First-principles data

At the r2SCAN + one-dimensional multiphonon theory with HSE06 coupling level, Si on C's site next to interstitial O in 4H-SiC [P63mc] (on the quasi-cubic site of C, net spin 1 μB at charge +1 and 0 μB at charge 0) (remark: one charge is never the lowest (negative U); the carrier changes its orbital on the way; other routes probably dominate; such values missed their lab check badly, and real capture can be far faster) shows an electron-capture cross section of the +1 charge state at 300 K, direct multiphonon process of 8.2e-18 cm². At the r2SCAN + one-dimensional multiphonon theory with HSE06 coupling level, the Sc_Ga–N_i complex in hexagonal GaN (spin-polarized, total moment 1 μB at charge state 0 and 0 μB at charge state -1) (remark: other routes probably dominate; depends on where the coupling is taken; such values missed their lab check badly, and real capture can be far faster) shows a direct nonradiative multiphonon hole capture cross section at T = 300 K, initial charge state -1 of 4.7e-17 cm². According to HSE06 + one-dimensional multiphonon theory, S_O in monoclinic Ga2O3 (3-coordinate O site, mean O–Ga bond length 1.91 Å, spin-only moments 1 μB (charge +1) and 0 μB (charge 0)) (remark: one charge is never the lowest (negative U); other routes probably dominate; such values missed their lab check badly, and real capture can be far faster) has an electron-capture cross section of the +1 charge state at 300 K, direct multiphonon process of 1.6e-22 cm², an electron-capture cross section of the +1 charge state at 150 K, direct multiphonon process of 5.5e-24 cm², an electron-capture cross section of the +1 charge state at 450 K, direct multiphonon process of 3.1e-21 cm², a direct multiphonon rate coefficient for electron capture at T = 300 K into the defect with initial charge q = +1 of 3.7e-15 cm³/s and an activation energy of the electron capture cross-section near 300 K, charge state +1 of 0.18 eV.